Within PBEsol, NbTi3O8 (space group P2/m) is found to have a near-Fermi-level density of states (DOS, window half-width ≈ 0.4 eV) of 0.337 states/eV per atom.
Si7C9 (space group Pmm2) (at 2 GPa) was studied in LDA, where its near-Fermi-level density of states (DOS, window half-width ≈ 0.4 eV) equals 0.062 states/eV per atom.
Within PW91, tetragonal Pt8In2Bi (space group P4/mmm) is found to have a near-Fermi-level density of states (DOS, window half-width ≈ 0.4 eV) of 0.496 states/eV per atom.
monoclinic Mo5CrN6 (space group C2/m) was studied in LDA, where its near-Fermi-level density of states (DOS, window half-width ≈ 0.4 eV) equals 0.553 states/eV per atom.
Within PBE+rVV10L, cubic Ti4Co7Ge6 (space group Im-3m) is found to have a near-Fermi-level density of states (DOS, window half-width ≈ 0.4 eV) of 0.679 states/eV per atom.
Within PBEsol, TaSi2C3 (space group P3m1) (remark: doubtful) is found to have a near-Fermi-level density of states (DOS, window half-width ≈ 0.4 eV) of 0.202 states/eV per atom.
Si6Ge5Sn (space group P3m1) (-1% uniaxial strain along [0001]) was studied in PBEsol, where its near-Fermi-level density of states (DOS, window half-width ≈ 0.4 eV) equals 0.078 states/eV per atom, its energy relative to the unstrained structure equals 1.040 meV atom⁻¹ and its σ_uniaxial (tensile > 0) equals -1.487 GPa.
VSSe (space group P3m1) was studied in PBE+D3(BJ), where its near-Fermi-level density of states (DOS, window half-width ≈ 0.4 eV) equals 0.504 states/eV per atom, its spin polarization ratio near the Fermi energy equals -14.80 % and its maximum local spin moment equals 0.775 Bohr magnetons.